Computed values

Compound & System & Method & Remark & ⁶⁷Zn NMR quadrupolar coupling parameter C_Q [MHz] \\
\hline
amorphous InGaZnO4 of low density (5.24 g/cm³) & Zn atom (bonded to 4 O; 3.86 Å from the defect) at interstitial H (charge +1; as a hydroxyl; nearest metals Zn at 2.4 Å, Zn at 2.5 Å, In at 2.7 Å, Ga at 3.5 Å and In at 3.6 Å) & HSE06 on r²SCAN geometries & such values missed their lab check; a learned potential made the glass & 32.7 \\